First-principles data

Q: What does r²SCAN+rVV10//rev-vdW-DF2 give for the formation of HF* and Al* from AlF* and H* on W(110) (remark: the same calculation in rev-vdW-DF2 missed its lab check)?
A: The activation barrier with respect to the separately adsorbed reactants is 2.78 eV.

Task: estimate the optB88-vdW//rev-vdW-DF2 result for CH₂CCHCCH₂* + O* -> CH₂CCHCCH* + OH* on Mo (111) (remark: the same calculation in rev-vdW-DF2 missed its lab check).
Answer: activation barrier with respect to the separately adsorbed reactants 1.29 eV

Task: estimate the rev-vdW-DF2 result for the conversion of surface-bound Al(CH₃)₃ and RhCl(CO)₂ into surface-bound Al(CH₃)₃Cl and Rh(CO)₂ on Rh(111) (remark: this method missed its lab check; only an estimate, as no saddle converged; the top lies below the separated reactants or products).
Answer: activation barrier with respect to the separately adsorbed reactants 0.87 eV

Q: What does RPBE//rev-vdW-DF2 give for the conversion of surface-bound RuCl₂(CO)₃ and SiH₃ into surface-bound RuCl(CO)₃ and SiH₃Cl on Ru(0001) (remark: only an estimate, as no saddle converged; a reactant or product has no intact minimum)?
A: The activation barrier with respect to the separately adsorbed reactants is 1.00 eV.

Q: What does rev-vdW-DF2 give for conversion of surface-bound cyclo[CCCH₂CH₂CCHCH₂CH₂] to cyclo[CCCH₂CH₂CHCCH₂CH] by O adatoms, with OH* as co-product, on Ir(211) (remark: this method missed its lab check; the barrier may be too low, as DFT didn't follow the whole path)?
A: The activation barrier with respect to the separately adsorbed reactants is 2.23 eV.

Q: What does RPBE//rev-vdW-DF2 give for the reaction AlH2* + CuI* → AlH2I* + Cu* on Cu(111) (remark: close to its periodic image, so may depend on the cell's size; a lower minimum lies just before the saddle; the top lies below the separated reactants or products)?
A: The activation barrier with respect to the separately adsorbed reactants is -0.01 eV.

Task: estimate the optB88-vdW//rev-vdW-DF2 result for the reaction SiCH3* + H* → CH4* + Si* on Co(0001) (remark: the same calculation in rev-vdW-DF2 missed its lab check).
Answer: activation barrier with respect to the separately adsorbed reactants 2.22 eV

Task: estimate the r²SCAN+rVV10//rev-vdW-DF2 result for the reaction Al(CH3CH(CH2)CH3)3I* + TiI3* → Al(CH3CH(CH2)CH3)2I* + Ti(CH3CH(CH2)CH3)I3* on Al-terminated γ-TiAl(110) (remark: the same calculation in rev-vdW-DF2 missed its lab check; the energy of spin polarization is rev-vdW-DF2's; the slab's lower magnetic state isn't used).
Answer: activation barrier with respect to the separately adsorbed reactants 1.19 eV

Task: estimate the rev-vdW-DF2 result for the surface reaction RhCl(PF₃)₂(ads) + AlI₂(ads) → Rh(PF₃)₂(ads) + AlClI₂(ads) on Al/Rh-terminated RhAl(110) (remark: this method missed its lab check; a pose with a barely broken bond is lower; only an estimate, as no saddle converged; the top lies below the separated reactants or products).
Answer: activation barrier with respect to the separately adsorbed reactants -0.35 eV

Q: What does r²SCAN+rVV10//rev-vdW-DF2 give for AlH(CH₃)₂I* + TiI₃* -> Ti(CH₃)I₃* + AlH(CH₃)I* on Al-terminated Al₃Ti (110) (remark: the same calculation in rev-vdW-DF2 missed its lab check; a bond is so stretched that an adsorbate may be little more than its pieces; may include the slab's own magnetism)?
A: The activation barrier with respect to the separately adsorbed reactants is 0.50 eV.

Q: What does r²SCAN+rVV10//rev-vdW-DF2 give for the reaction AlBr* + H* → Al* + HBr* on Al-terminated Al3Ta(110) (remark: the same calculation in rev-vdW-DF2 missed its lab check; the surface itself rearranges; only an estimate, as no saddle converged)?
A: The activation barrier with respect to the separately adsorbed reactants is 1.14 eV.

Task: estimate the optB88-vdW//rev-vdW-DF2 result for CH₃CH(CH₃)NC* + O* -> CH₃CH(CH₂)NC* + OH* on Ni (111) (remark: the same calculation in rev-vdW-DF2 missed its lab check).
Answer: activation barrier with respect to the separately adsorbed reactants 1.65 eV